Computed values

## SnSr₂BaO₅ in Immm
r2SCAN meta-GGA results
remark: has imaginary modes; without LO-TO splitting
highest phonon wavenumber at q = 0 (without LO–TO splitting): 726 cm^-1

## Ni2In-type SrH₂
r2SCAN+SOC results
ni at 900 K: 8.1e+14 cm⁻³